{"compound": "Cu2CrSe4", "space_group": "P-42m", "method": "PBEsol+DMFT", "maximum dynamically screened moment of a d shell in the paramagnetic state [μ_B]": 0.165, "maximum instantaneous local moment of a d shell [μ_B]": 1.935, "quasiparticle mass enhancement": 1.109}
{"compound": "cubic Ru3Ga", "space_group": "Pm-3m", "system": "lattice fixed to that of Fe3Ga", "method": "PBEsol+DMFT", "maximum dynamically screened moment of a d shell in the paramagnetic state [μ_B]": 0.200, "maximum instantaneous local moment of a d shell [μ_B]": 1.526, "quasiparticle mass enhancement": 1.255}